First-principles data

Calculations on a Zn atom (bonded to 4 O; 3.47 Å from the defect) at an O vacancy holding one H (charge -1; as H on metal; the missing O was bonded to 1 Ga and 2 Zn; nearest metals Zn at 1.4 Å, Ga at 1.6 Å, Zn at 2.3 Å, Zn at 3.2 Å and Zn at 3.3 Å) in amorphous Ga-Zn-O with Ga:Zn = 1:2 with DFT-r2SCAN (remark: not checked against measurements; a learned potential made the glass; metals trap two of the electrons, and in HSE06 such forms are almost never as stable as charge +1; without the cell's charged background, about 0.2 eV higher per unit of positive charge; with the core hole its sign may differ) yield an initial-state Zn 1s core-level binding energy shift relative to the Zn average in the defect-free film of 0.15 eV and an initial-state chemical shift of the Zn 1s XPS binding energy from the same atom's defect-free value of -0.17 eV.

With DFT-r2SCAN, we obtain for a Zn atom (bonded to 4 O; 3.79 Å from the defect) at an O vacancy holding one H (charge -1; as H on metal; the missing O was bonded to 2 Ga and 2 Zn; nearest metals Zn at 1.8 Å, Zn at 2.2 Å, Ga at 2.7 Å, Ga at 3.1 Å and Ga at 3.4 Å) in amorphous In-Ga-Zn oxide (In:Ga:Zn = 1:3:6) (remark: not checked against measurements; a learned potential made the glass; it may ionize in a larger cell; metals trap two of the electrons, and in HSE06 such forms are almost never as stable as charge +1; without the cell's charged background, about 0.2 eV higher per unit of positive charge; with the core hole its sign may differ) an initial-state Zn 1s core-level binding energy shift relative to the Zn average in the defect-free film of -0.19 eV and an initial-state chemical shift of the Zn 1s XPS binding energy from the same atom's defect-free value of 0.07 eV.

With DFT-r2SCAN, we obtain for a Zn atom (neighbours O at 1.86, 1.93, 1.97 and 2.11 Å; nearest metal Zn at 2.58 Å; 2.84 Å from the defect) at interstitial H (charge +1; as a hydroxyl; nearest metals Zn at 2.4 Å, Ga at 2.5 Å, Zn at 2.6 Å, Zn at 2.6 Å and Zn at 2.8 Å) in amorphous Ga-Zn-O with Ga:Zn = 1:5 (remark: not checked against measurements; a learned potential made the glass; includes a lasting rearrangement of the glass; without the cell's charged background, about 0.2 eV higher per unit of positive charge; with the core hole its sign may differ) an initial-state Zn 1s core-level binding energy shift relative to the Zn average in the defect-free film of 0.00 eV and an initial-state chemical shift of the Zn 1s XPS binding energy from the same atom's defect-free value of 0.30 eV.

Calculations on a Zn atom (bonded to 5 O; 2.93 Å from the defect) at interstitial H (charge +1; as a hydroxyl; nearest metals Zn at 2.4 Å, Ga at 2.7 Å, Zn at 2.8 Å, Ga at 2.8 Å and Zn at 2.9 Å) in a-InGaZnO₄ (low density, 5.53 g/cc) with DFT-r2SCAN (remark: not checked against measurements; a learned potential made the glass; without the cell's charged background, about 0.2 eV higher per unit of positive charge; with the core hole its sign may differ) yield an initial-state Zn 1s core-level binding energy shift relative to the Zn average in the defect-free film of 0.26 eV and an initial-state chemical shift of the Zn 1s XPS binding energy from the same atom's defect-free value of 0.20 eV.

With DFT-r2SCAN, we obtain for a Zn atom (bonded to 5 O; to 4 O without the defect; 2.56 Å from the defect) at an O vacancy holding one H (charge +1; as H on metal; the missing O was bonded to 2 In and 2 Zn; nearest metals Zn at 1.9 Å, In at 2.3 Å, Zn at 2.6 Å, In at 2.7 Å and Zn at 3.1 Å) in amorphous In-Zn-O with In:Zn = 1:2 (remark: not checked against measurements; a learned potential made the glass; without the cell's charged background, about 0.2 eV higher per unit of positive charge; with the core hole its sign may differ) an initial-state Zn 1s core-level binding energy shift relative to the Zn average in the defect-free film of 0.06 eV and an initial-state chemical shift of the Zn 1s XPS binding energy from the same atom's defect-free value of 0.29 eV.

With DFT-r2SCAN, we obtain for a Zn atom (bonded to 4 O; 3.12 Å from the defect) at interstitial H (charge -1; as H on metal; nearest metals Ga at 1.6 Å, Zn at 1.9 Å, Zn at 3.1 Å, In at 3.2 Å and In at 3.3 Å) in a-In–Ga–Zn–O with cation ratio In:Ga:Zn = 2:1:3 (remark: not checked against measurements; a learned potential made the glass; usually not the lowest form at this charge; includes a lasting rearrangement of the glass; without the cell's charged background, about 0.2 eV higher per unit of positive charge; with the core hole its sign may differ) an initial-state Zn 1s core-level binding energy shift relative to the Zn average in the defect-free film of -0.21 eV and an initial-state chemical shift of the Zn 1s XPS binding energy from the same atom's defect-free value of 0.16 eV.

Calculations on a Zn atom (bonded to 5 O; to 4 O without the defect; 2.84 Å from the defect) at interstitial H (charge -1; as a hydroxyl; nearest metals Zn at 2.4 Å, In at 2.5 Å, Zn at 2.8 Å, Zn at 2.8 Å and Zn at 2.9 Å) in amorphous In-Zn-O with In:Zn = 2:1 with DFT-r2SCAN (remark: not checked against measurements; a learned potential made the glass; it may ionize in a larger cell; metals trap two of the electrons, and in HSE06 such forms are almost never as stable as charge +1; includes a lasting rearrangement of the glass; without the cell's charged background, about 0.2 eV higher per unit of positive charge; with the core hole its sign may differ) yield an initial-state Zn 1s core-level binding energy shift relative to the Zn average in the defect-free film of -0.38 eV and an initial-state chemical shift of the Zn 1s XPS binding energy from the same atom's defect-free value of -0.46 eV.

With DFT-r2SCAN, we obtain for a Zn atom (bonded to 4 O; 3.89 Å from the defect) at an O vacancy (charge 0; the missing O was bonded to 3 Ga; nearest metals Ga at 1.5 Å, Ga at 1.5 Å, Ga at 2.4 Å, Ga at 2.9 Å and Ga at 3.3 Å) in amorphous Ga-Zn-O with Ga:Zn = 5:1 (remark: not checked against measurements; a learned potential made the glass; with the core hole its sign may differ) an initial-state Zn 1s core-level binding energy shift relative to the Zn average in the defect-free film of -0.29 eV and an initial-state chemical shift of the Zn 1s XPS binding energy from the same atom's defect-free value of -0.06 eV.

With DFT-r2SCAN, we obtain for a Zn atom (bonded to 4 O; 3.68 Å from the defect) at an O vacancy (charge 0; the missing O was bonded to 1 In and 2 Zn; nearest metals Zn at 1.4 Å, Zn at 1.7 Å, In at 1.9 Å, Zn at 3.4 Å and Zn at 3.5 Å) in amorphous In-Zn-O with In:Zn = 1:1 (remark: not checked against measurements; a learned potential made the glass; with the core hole its sign may differ) an initial-state Zn 1s core-level binding energy shift relative to the Zn average in the defect-free film of 0.12 eV and an initial-state chemical shift of the Zn 1s XPS binding energy from the same atom's defect-free value of 0.02 eV.

With DFT-r2SCAN, we obtain for a Zn atom (bonded to 4 O; 2.94 Å from the defect) at interstitial H (charge +1; as a hydroxyl; nearest metals Ga at 2.4 Å, Ga at 2.5 Å, Ga at 2.6 Å, Zn at 2.9 Å and Zn at 3.1 Å) in amorphous Ga-Zn-O with Ga:Zn = 1:1 (remark: not checked against measurements; a learned potential made the glass; includes a lasting rearrangement of the glass; without the cell's charged background, about 0.2 eV higher per unit of positive charge; with the core hole its sign may differ) an initial-state Zn 1s core-level binding energy shift relative to the Zn average in the defect-free film of -0.28 eV and an initial-state chemical shift of the Zn 1s XPS binding energy from the same atom's defect-free value of 0.02 eV.

With DFT-r2SCAN, we obtain for a Zn atom (bonded to 4 O; 3.24 Å from the defect) (the higher in shift of 2 such) at an O vacancy with one H 2.2 Å away (charge -1; as H on metal; the missing O was bonded to 1 In and 3 Zn; the metals nearest to the vacant site are Zn at 1.6 Å, In at 1.9 Å, Zn at 2.1 Å, Zn at 2.2 Å and Zn at 3.2 Å) in amorphous In-Zn-O with In:Zn = 1:3 (remark: not checked against measurements; a learned potential made the glass; the structure isn't a minimum in HSE06; it may ionize in a larger cell; metals trap two of the electrons, and in HSE06 such forms are almost never as stable as charge +1; without the cell's charged background, about 0.2 eV higher per unit of positive charge; with the core hole its sign may differ) an initial-state Zn 1s core-level binding energy shift relative to the Zn average in the defect-free film of 0.32 eV and an initial-state chemical shift of the Zn 1s XPS binding energy from the same atom's defect-free value of 0.00 eV.

With DFT-r2SCAN, we obtain for a Zn atom (bonded to 4 O; 3.54 Å from the defect) at interstitial H (charge -1; as a hydroxyl; nearest metals In at 2.6 Å, In at 2.6 Å, Ga at 2.7 Å, Ga at 2.8 Å and Ga at 3.0 Å) in a-In–Ga–Zn–O with cation ratio In:Ga:Zn = 1:2:1 (remark: not checked against measurements; a learned potential made the glass; metals trap two of the electrons, and in HSE06 such forms are almost never as stable as charge +1; includes a lasting rearrangement of the glass; without the cell's charged background, about 0.2 eV higher per unit of positive charge; with the core hole its sign may differ) an initial-state Zn 1s core-level binding energy shift relative to the Zn average in the defect-free film of 0.00 eV and an initial-state chemical shift of the Zn 1s XPS binding energy from the same atom's defect-free value of 0.20 eV.

With DFT-r2SCAN, we obtain for a Zn atom (bonded to 4 O; 2.97 Å from the defect) at interstitial H (charge +1; as a hydroxyl; nearest metals In at 2.5 Å, In at 2.6 Å, In at 2.7 Å, Ga at 2.7 Å and Zn at 3.0 Å) in amorphous In-Ga-Zn oxide (In:Ga:Zn = 5:1:6) (remark: not checked against measurements; a learned potential made the glass; without the cell's charged background, about 0.2 eV higher per unit of positive charge; with the core hole its sign may differ) an initial-state Zn 1s core-level binding energy shift relative to the Zn average in the defect-free film of -0.32 eV and an initial-state chemical shift of the Zn 1s XPS binding energy from the same atom's defect-free value of 0.05 eV.

Calculations on a Zn atom (bonded to 3 O; to 4 O without the defect; 3.51 Å from the defect) at an O vacancy holding one H (charge -1; as H on metal; the missing O was bonded to 1 In and 3 Zn; nearest metals Zn at 1.9 Å, Zn at 2.0 Å, Zn at 2.1 Å, In at 2.6 Å and Zn at 3.1 Å) in amorphous In-Zn oxide (In:Zn = 1:5) with DFT-r2SCAN (remark: not checked against measurements; a learned potential made the glass; metals trap two of the electrons, and in HSE06 such forms are almost never as stable as charge +1; without the cell's charged background, about 0.2 eV higher per unit of positive charge; with the core hole its sign may differ) yield an initial-state Zn 1s core-level binding energy shift relative to the Zn average in the defect-free film of 0.76 eV and an initial-state chemical shift of the Zn 1s XPS binding energy from the same atom's defect-free value of 0.45 eV.

Calculations on a Zn atom (bonded to 4 O; 3.12 Å from the defect) at interstitial H (charge -1; as a hydroxyl; nearest metals In at 2.3 Å, Ga at 2.5 Å, Ga at 2.6 Å, Ga at 2.7 Å and Zn at 3.0 Å) in amorphous In-Ga-Zn oxide (In:Ga:Zn = 2:3:1) with DFT-r2SCAN (remark: not checked against measurements; a learned potential made the glass; metals trap two of the electrons, and in HSE06 such forms are almost never as stable as charge +1; includes a lasting rearrangement of the glass; without the cell's charged background, about 0.2 eV higher per unit of positive charge; with the core hole its sign may differ) yield an initial-state Zn 1s core-level binding energy shift relative to the Zn average in the defect-free film of 0.35 eV and an initial-state chemical shift of the Zn 1s XPS binding energy from the same atom's defect-free value of 0.27 eV.

Calculations on a Zn atom (bonded to 4 O; 2.86 Å from the defect) at an O vacancy holding one H (charge +1; as H on metal; the missing O was bonded to 2 In and 2 Zn; nearest metals Zn at 1.8 Å, In at 2.2 Å, In at 2.2 Å, Zn at 2.9 Å and Zn at 3.5 Å) in a-In–Ga–Zn–O with cation ratio In:Ga:Zn = 5:1:3 with DFT-r2SCAN (remark: not checked against measurements; a learned potential made the glass; without the cell's charged background, about 0.2 eV higher per unit of positive charge; with the core hole its sign may differ) yield an initial-state Zn 1s core-level binding energy shift relative to the Zn average in the defect-free film of 0.28 eV and an initial-state chemical shift of the Zn 1s XPS binding energy from the same atom's defect-free value of 0.11 eV.